Calculated properties

* gas-phase reaction SeH(vinyl) → SeH2 + C2H2: transition-state theory on r2SCAN-D4//PBE0-D3(BJ) (remark: not checked against measurements) log10 of the high-pressure rate constant in s⁻¹ (200 °C) -20.2, log10 of the high-pressure rate constant in s⁻¹ (300 °C) -14.1, log10 of the high-pressure rate constant in s⁻¹ (400 °C) -9.8
* glassy phosphosilicate network of composition Si32P4O74 with 0.125 P atoms per Si, reaction P-O + H2 → P-H + H-O of one molecule with one P-O bond, at one 1.58 Å bond picked for a low product, with the attacked P bonded to 4 O, and the leaving O to 1 P and 1 Si at an angle of 147° to the bond, in the product: r2SCAN+rVV10 (remark: the glass is a bond-switching model) distance from the attacked P to the leaving O 3.37 Å, distance from the attacked P to the molecule's attacking H 1.39 Å, distance from the molecule's attacking H to the transferred H 3.07 Å, distance from the leaving O to the transferred H 0.97 Å
* Cu(111) (clean surface), C atom (in C4H13AlN; bonded to 2 H, N and C) of reacted AlH3(NEtMe2) (split into C4H13AlN (on Cu) and H (on Cu)), surface coverage 1.14 nm⁻²: r2SCAN on r2SCAN+rVV10 geometries (remark: other products may be lower) Bader charge of C (ground state) 0.29 e
* interstitial H in amorphous In-Ga-Zn oxide (In:Ga:Zn = 3:1:1), 168-atom sample no. 3: DD-PBE0 + transition-state theory with r2SCAN prefactors (remark: a learned potential made the glass; the activation energy is too high, to judge by measurements; corrected for the glass's own relaxation) log10 of the defect's diffusivity in cm²/s (charge +1, at 100 °C) -17.6, log10 of the defect's diffusivity in cm²/s (charge +1, at 200 °C) -14.1, log10 of the defect's diffusivity in cm²/s (charge +1, at 300 °C) -11.9, log10 of the defect's diffusivity in cm²/s (charge +1, at 400 °C) -10.3
* reaction MoF5(g) → MoF4(g) + F(g): PBE0-D3(BJ)//ωB97X-D3(BJ) (remark: not checked against measurements) bond dissociation energy at 0 K 3.92 eV
* electron-impact fragmentation of Zr(SiCl3)Cl3 gas into a rearranged Zr(SiCl3)Cl2⁺ cation and the atomic anion Cl⁻: ωB97M-V//ωB97X-D3(BJ) (remark: not checked against measurements) thermochemical threshold energy at 0 K 7.85 eV
* a-Ga-Zn-O (cation ratio Ga:Zn = 2:1), O atom (bonded to 2 Ga and 1 Zn; 2.60 Å from the defect) at an O vacancy holding one H (charge -1; as H on metal; the missing O was bonded to 3 Ga; nearest metals Ga at 1.9 Å, Ga at 1.9 Å, Ga at 2.3 Å, Zn at 3.2 Å and Ga at 3.3 Å): LAK on r2SCAN geometries (remark: such values missed their lab check; a learned potential made the glass; metals trap two of the electrons, and in HSE06 such forms are almost never as stable as charge +1) quadrupole coupling C_Q of ¹⁷O 4.91 MHz
* bare Pt(111), reaction MoO2Cl2 → MoO2Cl* + Cl* at a full inhibitor layer of acetylacetone (enol) (bound by Hacac → C5H7O2* + ½ H2; 2.4 per nm²), 1.67 nm² cell, gas at 10 Pa: transition-state theory on rev-vdW-DF2//r2SCAN+rVV10 (remark: not checked against measurements; a higher saddle may lie on the way; an unconfirmed saddle; the inhibitors move aside, over an unknown barrier; the product can fall back, so it assumes a further step that takes 1 s; with estimated vibrations) log10 of the net rate per site in s⁻¹, ignoring competing reactions (250 °C) -8.1, log10 of the net rate per site in s⁻¹, ignoring competing reactions (400 °C) -9.2, log10 of the net rate per site in s⁻¹, ignoring competing reactions (550 °C) -9.9